Simulation summary

Task: estimate the r²SCAN+rVV10 result for the band of the O-H stretch of hydrogen-bonded OH bonded to Hf and Si (one mode per cell) at the reacting site before the step O-HfCl3* + MeOH → O-HfCl2(OMe)* + HCl (earlier: HfCl4 binds at O-H and loses Cl as HCl) on α-cristobalite SiO2(101) with 4.9 single silanols per nm² (1.6 nm² cell) (remark: such values missed their lab check in r2SCAN+rVV10).
Answer: harmonic vibrational frequency 3537 cm^-1 and harmonic wavenumber ν̃ of the deuterated analogue (D instead of H) 2576 cm^-1